compound; functional; remark; result
amorphous La49Hf23Zr16Sc12 oxide; r2SCAN with HSE06's shift; a learned potential made the glass; "computed Tauc gap 5.19 eV; refractive index at 633 nm 2.085"
amorphous Zr57Hf43 oxynitride with 50% N; r2SCAN+rVV10; a learned potential made the glass; "density 7.518 g/cm³; Young's modulus 158 GPa; mean coordination of the cations 5.96; mean bond length 2.154 Å; formation energy -2.64 eV/atom"
amorphous germanium-silicon-selenium (36 at.% Ge, 27 at.% Si and 37 at.% Se); r2SCAN+rVV10; a learned potential made the glass; "density 4.148 g/cm³; Young's modulus 48.3 GPa; mean coordination 3.26; mean bond length 2.404 Å; formation energy -0.0702 eV/atom"
amorphous La-Te-O (cation ratio La:Te = 27:73); r2SCAN with HSE06's shift; a learned potential made the glass; "computed Tauc gap 3.76 eV; refractive index at 633 nm 2.066"
amorphous Ta90Pb10 oxide; r2SCAN with HSE06's shift; a learned potential made the glass; "computed Tauc gap 4.49 eV; refractive index at 633 nm 2.096"
amorphous germanium-arsenic-tellurium (24 at.% Ge, 38 at.% As and 38 at.% Te); r2SCAN+rVV10; a learned potential made the glass; "density 5.185 g/cm³; Young's modulus 24.4 GPa; mean coordination 2.88; mean bond length 2.579 Å; formation energy 0.0835 eV/atom"
amorphous Al-La-Ti-O (cation ratio Al:La:Ti = 68:26:6); DFT-r2SCAN; a learned potential made the glass; static dielectric constant 13.7
amorphous germanium-arsenic-selenium (17 at.% Ge, 8 at.% As and 75 at.% Se); r2SCAN with HSE06's shift; a learned potential made the glass; refractive index at 1550 nm 2.513
amorphous germanium-arsenic-selenium-sulfur (17 at.% Ge, 19 at.% As, 59 at.% Se and 5 at.% S); r2SCAN with HSE06's shift; "a learned potential made the glass; this method failed a lab check: Tauc gap, between like materials"; computed Tauc gap 1.75 eV
amorphous germanium-arsenic-selenium-sulfur (7 at.% Ge, 20 at.% As, 58.4 at.% Se and 14.6 at.% S); a learned potential; -; "density 3.851 g/cm³; number density 32.73 atoms/nm³; mean coordination 2.341"
amorphous Zn54In35Zr11 oxide; r2SCAN with HSE06's shift; a learned potential made the glass; refractive index at 633 nm 2.098
amorphous Si:H (43 at.% H, 1.748 g/cm3); r2SCAN with HSE06's shift; "a learned potential made the glass; this method failed a lab check: refractive index"; refractive index at 633 nm 2.885
amorphous Ge-Nb-Ti-Te-O (cation ratio Ge:Nb:Ti:Te = 33:26:22:19); DFT-r2SCAN; a learned potential made the glass; static dielectric constant 18.3
amorphous Al-Mg-Si-B-O (cation ratio Al:Mg:Si:B = 54:24:17:5); r2SCAN with HSE06's shift; a learned potential made the glass; "computed Tauc gap 5.68 eV; refractive index at 633 nm 1.632"
amorphous (Hf0.67Si0.27Ti0.06)O2; r2SCAN+rVV10; a learned potential made the glass; "density 7.037 g/cm³; Young's modulus 116 GPa; mean coordination of the cations 5.57; mean bond length 1.995 Å; formation energy -3.46 eV/atom"
amorphous Ge24As12Se64; r2SCAN+D3; a learned potential made the glass; formation energy -0.139 eV/atom
amorphous arsenic-tellurium-selenium (15 at.% As, 35 at.% Te and 50 at.% Se); r2SCAN+rVV10; a learned potential made the glass; "density 4.979 g/cm³; Young's modulus 15.9 GPa; mean coordination 2.25; mean bond length 2.562 Å; formation energy 0.0581 eV/atom"
amorphous Si30B8.5O39.4N22.2; r2SCAN+rVV10; a learned potential made the glass; "density 2.426 g/cm³; Young's modulus 110 GPa; mean coordination of the cations 3.75; mean bond length 1.629 Å; formation energy -2.10 eV/atom"
amorphous IZO (Zn:In = 64:36); DFT-r2SCAN; a learned potential made the glass; static dielectric constant 13.8
amorphous Si69Ta18Sc13 oxynitride with 9% N; a learned potential; -; "density 3.421 g/cm³; number density 68.44 atoms/nm³; mean coordination of the cations 4.374"
amorphous Hf-Zr-Ta-O (cation ratio Hf:Zr:Ta = 64:31:5); r2SCAN+rVV10; a learned potential made the glass; "density 8.245 g/cm³; Young's modulus 149 GPa; mean coordination of the cations 6.45; mean bond length 2.111 Å; formation energy -3.66 eV/atom"
amorphous (Si0.82Zr0.18)O2; r2SCAN with HSE06's shift; a learned potential made the glass; "computed Tauc gap 6.05 eV; refractive index at 633 nm 1.563"
amorphous silicon-tellurium (18 at.% Si and 82 at.% Te); DFT-HSE06; a learned potential made the glass; computed gap without tail states 1.46 eV
amorphous Bi46W40Te14 oxide; r2SCAN with HSE06's shift; a learned potential made the glass; "computed Tauc gap 3.70 eV; refractive index at 633 nm 2.116"
amorphous Hf-Zr-Pb-O (cation ratio Hf:Zr:Pb = 55:38:7); r2SCAN+rVV10; a learned potential made the glass; "density 7.847 g/cm³; Young's modulus 127 GPa; mean coordination of the cations 6.36; mean bond length 2.145 Å; formation energy -3.58 eV/atom"
amorphous germanium-arsenic-tellurium (32 at.% Ge, 24 at.% As and 44 at.% Te); DFT-r2SCAN; a learned potential made the glass; static dielectric constant 21.7
amorphous Si-Al-Hf-O (cation ratio Si:Al:Hf = 40:31:29); r2SCAN+rVV10; a learned potential made the glass; "density 4.585 g/cm³; Young's modulus 100 GPa; mean coordination of the cations 4.74; mean bond length 1.853 Å; formation energy -3.22 eV/atom"
amorphous antimony-selenium (36 at.% Sb and 64 at.% Se); DFT-r2SCAN; a learned potential made the glass; static dielectric constant 22.3
amorphous B46H34Si15N5 at 1.673 g/cm³; DFT-r2SCAN; a learned potential made the glass; static dielectric constant 7.56
amorphous germanium-antimony-tellurium-selenium (14 at.% Ge, 16 at.% Sb, 63 at.% Te and 7 at.% Se); r2SCAN with HSE06's shift; a learned potential made the glass; refractive index at 1550 nm 4.599
amorphous Zr76Mg24 oxynitride with 38% N; r2SCAN with HSE06's shift; a learned potential made the glass; "computed Tauc gap 3.18 eV; refractive index at 633 nm 2.410"
amorphous Zn-Ga-O (cation ratio Zn:Ga = 57:43); r2SCAN with HSE06's shift; a learned potential made the glass; refractive index at 633 nm 1.952